Formula & Case & Functional & Remark & Arithmetic mean of the O-Zr ICOHP over added O atoms bonded to 1 Zr [eV] & ICOBI bond index of the O–Zr bonds, averaged over added O with Zr coordination number 1 \\
\hline
ZrN(100) slab, initially bare, with O surface coverage of 1.2 atoms per square nanometre & 0.84 nm² surface cell & r²SCAN+rVV10 & a rebuilt layer, which a real surface needn't reach; from a provisional projection & -11.36 & 1.92 \\